DFT results

* C11H16O6 (P2_1, #4): r2SCAN+rVV10 hole mass along the b-axis 2.5 m_0, hole effective mass at 2 degrees from the crystallographic c direction 16 m_0
* NaAgBe2Cl6 (C2/c, #15): r2SCAN with spin–orbit coupling E_g (r2SCAN+SOC) 4.19 eV
* Mg8Pt2Sn (C2/m): DFT (r2SCAN) mean Bader effective charge Q_B of Mg 1.47 e, mean Bader effective charge Q_B of Pt -4.38 e, mean Bader effective charge Q_B of Sn -2.99 e
* LiRa2AlS4 (P2_1/m, #11): r2SCAN+rVV10 V/N 26 Å3/atom